Calculated properties

With DFT (PBEsol), we obtain for monoclinic VSiO3(001) surface (C2/c) (thickness t = 7.4 Å) (remark: not the ground state) a surface energy of 0.9 J/m².

Calculations on hexagonal SrPtIn(10-10) surface (P-62m) (thickness t = 19.7 Å) with DFT (PBEsol) yield a surface energy of 0.9 J/m².

Calculations on orthorhombic ZrCoSi3(100) surface (Cmmm) (thickness t = 7.6 Å) with DFT-LDA (remark: doubtful: it includes the strain energy of another functional's geometry) yield a surface energy of 2.2 J/m².

Calculations on the (110) surface of MgYPt2 (Fm-3m) (7.0 Å film) with SevenNet-l3i5 (machine-learned potential) yield a surface energy of 0.8 J/m².

With PET-OMAD-S (machine-learned potential), we obtain for trigonal V3WAl2C2(11-20) surface (P3m1) (thickness t = 5.8 Å) a surface energy of 3.0 J/m².

Calculations on the (100) surface of La2Ir2Pt2P3 (I-4m2) (4.1 Å film) with SOGGA (remark: doubtful: it includes the strain energy of another functional's geometry) yield a surface energy of 1.7 J/m².

With DFT (PBEsol), we obtain for the (101) surface of Ta5VMo4 (P4/mmm) (9.4 Å film) a surface energy of 3.5 J/m².

With r²SCAN+D4, we obtain for tetragonal Cu5Al2Si(100) surface (I4/mmm) (thickness t = 7.5 Å) (remark: doubtful: the cells may differ in a second way, such as a distortion that only some of them made, so their differences needn't come from the stated change) a surface energy of 1.6 J/m².